DFT results

Formula	Space group	Case	Method	Remark	Result
surface reaction Rh(acac)2(ads) + H(ads) → Rh(acac)(ads) + Hacac(ads) on Rh(100)	-	Hacac: acetylacetone (enol), acac: acetylacetonate	rev-vdW-DF2	this method puts whole depositions too far uphill	surface reaction energy ΔE, each adsorbate in its own cell -0.21 eV
rhombohedral Bi2Te3	R-3m	Pb on Bi's site	HSE06	-	closest lead–tellurium distance, charge state -1 3.15 Å; Pb displacement from the ideal lattice site, charge state -1 0.02 Å
Mo(CO)6 adsorbed on hydroxylated monoclinic HfO2(001), with 7.6 bridging OH per nm²	-	coverage 0.95 per nm², intact	r²SCAN+rVV10	-	adsorbate net charge from Bader analysis -0.03 e; adsorbate-induced shift of the vacuum level -0.16 eV
amorphous mixed oxide of indium, gallium and zinc in the atomic proportions 1:4:1	-	O atom (of a hydroxyl; neighbours In at 2.08 Å (which has 5 O), Ga at 2.13 Å (5 O), In at 2.36 Å (6 O); H at 0.965 Å; 0.97 Å from the defect) at interstitial H (charge -1; as a hydroxyl; nearest metals Ga at 2.5 Å, Ga at 2.7 Å, In at 2.7 Å, In at 2.7 Å and Zn at 2.8 Å)	r2SCAN	such values missed their lab check; a learned potential made the glass; metals trap two of the electrons, and in HSE06 such forms are almost never as stable as charge +1; includes a lasting rearrangement of the glass	NQCC C_Q for ¹⁷O -6.44 MHz; electric-field-gradient (EFG) asymmetry η 0.63
amorphous mixed oxide of indium, gallium and zinc in the atomic proportions 1:3:6	-	Zn atom (bonded to 4 O; 3.63 Å from the defect) at interstitial H (charge -1; as a hydroxyl; nearest metals Zn at 2.4 Å, Ga at 2.4 Å, Zn at 2.5 Å, Zn at 2.6 Å and Ga at 2.6 Å)	HSE06 on r²SCAN geometries	such values missed their lab check; a learned potential made the glass; metals trap two of the electrons, and in HSE06 such forms are almost never as stable as charge +1; includes a lasting rearrangement of the glass	⁶⁷Zn quadrupolar coupling constant C_Q -14.9 MHz
clean Ge(001)-(2×1) apart from the reaction site	-	reaction GeH2* → GeH* + H* (decomposition of an adsorbed fragment; the group's H moves to a surface Ge atom that is bonded to its site) bridging neighbouring atoms of two dimers in one row (Ge and Ge), 2.56 nm² cell	rev-vdW-DF2//r²SCAN+rVV10	r2SCAN+rVV10 missed its lab check on barriers; other bonds change too; the surface rearranged as it relaxed	activation energy barrier (Ea) 0.39 eV; activation energy for the back reaction 0.83 eV
Sr-doped tetragonal (P42/nmc) Hf₀.₅Zr₀.₅O₂ with Sr on 3.12% of cation sites and compensating vacancies on 1.56% of O sites	-	clamped to the polar phase's (001) plane at +1% biaxial strain, in its own lowest orientation, one quasi-random Zr16Hf15SrO63 cell	HSE06 on r²SCAN+rVV10 geometries	not checked against measurements; the tetragonal cell is distorted, and is tetragonal only on average	E_HOMO − E_HOMO(polar Pca2_1 film), anion-aligned 0.01 eV; conduction-band-minimum shift from the polar Pca21 film's value, anion-aligned 0.39 eV
ordered ZnSe₀.₂₅S₀.₇₅	P4̄3m	Cu replacing Zn (Cu_{Zn}), an ordered alloy	r2SCAN	the spin is unsure	unpaired-spin count for q = 0 1; unpaired-spin count for q = -1 0.0; Cu local moment for q = 0 (PAW sphere) 0.39 Bohr magnetons
hydrogenated amorphous silicon carbonitride (SiCN:H) with 21% H (modelled as Si46N32C26H28)	-	reaction Si-C + HCl → Si-Cl + H-C of one molecule with one Si-C bond, lowest found in a search over such bonds	rev-vdW-DF2 on r²SCAN+rVV10 geometries	the same calculation in r2SCAN+rVV10 missed its lab check on reaction energies; the glass is a bond-switching model; this glass's gap and easiest reactions may be those of defects; may be too high, as the bonds picked for it gave no value	reaction energy relative to the gas-phase molecule and the pristine glass (negative = exothermic) -1.01 eV
α-cristobalite SiO2(101) with 4.9 single silanols per nm²	-	reaction O-W(NtBu)2(NMe2)* + NH3 → O-W(NtBu)(NH2)(NHtBu)(NMe2)* (addition across a double bond; following O-H* + W(NtBu)2(NMe2)2 → O-W(NtBu)2(NMe2)* + HNMe2; the grafted W is bonded to one O of the surface), 1.63 nm² cell	r²SCAN+rVV10	charges from the smooth valence density	TS Bader charge summed over the atoms from the gas -0.08 e; total atomic charge from Bader analysis of the atoms that came from the gas, products adsorbed -0.14 e
zinc telluride (ZnTe)	F4̄3m	interstitial H (Hᵢ), charge -1, no free-carrier scattering	r²SCAN + T-matrix and Boltzmann transport	this method missed its lab check on dopants that give free carriers; the defect's scattering is probably a little low; rough, as an atom is too loosely held to be harmonic	lattice contribution to the thermal conductivity at 300 K with 1 × 10¹⁷ defects per cm³ 17.9 W m⁻¹ K⁻¹; phononic thermal conductivity at 300 K with 1 × 10¹⁸ defects per cubic centimeter 16.8 W m⁻¹ K⁻¹; phonon thermal conductivity at 300 K and a defect density of 1 × 10¹⁹ cm⁻³ 13.3 W m⁻¹ K⁻¹; phononic thermal conductivity at 300 K with 1 × 10²⁰ defects per cubic centimeter 7.12 W m⁻¹ K⁻¹; lattice part of the thermal conductivity at 300 K with 1 × 10²¹ defects per cm³ 2.48 W m⁻¹ K⁻¹
Co_5/m-ZrO₂(1̄11) (clean surface)	-	lowest form found, unreacted with the surface	r²SCAN+rVV10	this method missed its lab check; the reference is hcp Co, though this method puts fcc lower	energy per metal atom referenced to the bulk phase of the metal 1.71 eV